Computed values

[PBE] ordered Mg0.5Zn0.5GeO3 (R3, #146): effective mass of electrons = 0.27 m_0
[LAK] chalcopyrite-type ZnGeP2, neutral Zn-on-Ge antisite defect (ZnGe), 32-atom cell, from the pure elements (remark: doubtful: it includes the strain energy of another functional's geometry): formation energy E_f = 1.23 eV
[PBEsol] HfTi5C3N3 (Pm, #6), neutral C vacancy (VC) (site 2 of 3), 24-atom cell, from the pure elements (remark: doubtful: it includes the strain energy of another functional's geometry): formation energy E_f = 1.40 eV
[HSE06@PBE] YBiO2Cl2, 2D form: E_vac − E_VBM = 7.63 eV
[PBE] ZrS2 (zirconium sulfide), neutral Zr vacancy (VZr) in a sheet, 36-atom cell: E_vac − E_CBM = 5.23 eV
[PET-OMat-S+D3(BJ) (machine-learned potential)] zinc-blende HgTe(110) slab, 14.1 Å film: surface energy σ = 0.26 J/m²
[LDA] ordered KCl0.5Br0.5(10-10) slab (R-3m, #166), 5.1 Å film: calculated minimum direct band gap = 3.769 eV
[PET-OMat-S (machine-learned potential)] HfTiVN3 (hafnium titanium vanadium nitride) (Imm2, #44): V/N = 10.2 A^3/atom
[LDA] ordered Sn0.25Si0.75O2 (C2/m, #12): cell length a = 8.507 Å, b-axis length = 5.657 Å, c = 4.326 Å
[PBEsol] ordered Hf0.5Zr0.5N(10-10) slab (R-3m, #166), 4.6 Å film: average nearest-neighbor distance ⟨dNN⟩ = 2.067 Å, height difference between the highest and lowest nuclei in the film = 3.378 Å, closest atom–atom distance = 2.012 Å
[PBEsol] ZrTi2N2O(110) slab (I4mm, #107), 8.7 Å film: surface energy σ = 1.23 J/m²
[HSE06] alpha-quartz GeO2(0001) slab (P3221, #154), 5.8 Å film: E_vac − E_CBM = 5.90 eV
[HSE06@PBE] ordered Ge0.7Si0.3 (Cm, #8), neutral Ge-on-Si antisite defect (GeSi) (site 3 of 3), 30-atom cell: calculated largest energy gap near the Fermi level = 0.978 eV, calculated E_LUMO − E_HOMO = 0.978 eV
[LDA] ScGeBiTe4, 2D form (remark: doubtful): E_vac − E_CBM = 5.10 eV
[PBEsol] In4GaP5 (Cm), neutral P vacancy (site 1 of 5), 30-atom cell, from the pure elements (remark: doubtful): formation energy E_f = 2.24 eV
[r2SCAN+rVV10] TiTaS2Te2 (C2/m, #12), 2D form, 1 layer: mean density of states in a window of roughly ±0.2 eV centred on EF = 0.559 states/eV per atom
[HSE06@PBE] CsAlO2 (cesium aluminum oxide) (Fd-3m, #227): calculated largest energy gap near the Fermi level = 5.957 eV, calculated E_LUMO − E_HOMO = 5.957 eV
[revPBE] BaSrO2 (P4/mmm), (110) surface, 5.4 Å film: E_vac − E_VBM = 2.18 eV
[revPBE] BN (P-6m2, #187), 2D form, 1 layer: E_vac − E_VBM = 5.71 eV
[r2SCAN+rVV10] WMoS2Se2 (P3m1), neutral S-on-Mo antisite, 24-atom cell (remark: doubtful: the moment doesn't fit the electron count, so bands are partly filled on this k-mesh): total magnetic moment per cell = 0.562 μ_B, highest spin moment of any atom = 0.090 μ_B
[r2SCAN] ordered Cd0.25Zn0.75Se0.25S0.25Te0.5 (Cm, #8): hole conductivity effective mass (directional harmonic mean) = 0.267 m_0
[PBEsol] Mg6Sb3As (R-3m): V/N = 27.3 A^3/atom
[PBEsol] SiC (P63/mmc): mean density of states in a window of roughly ±0.2 eV centred on EF = 0.114 states/eV per atom
[r2SCAN] MoReS4 (molybdenum rhenium sulfide), neutral Re vacancy (VRe) in a sheet, 36-atom cell, from the pure elements (remark: doubtful: it includes the strain energy of another functional's geometry): formation energy E_f = 1.25 eV